[r²SCAN] ZrTiIr6 in No. 123: average volume per atom = 14.9 Å3/atom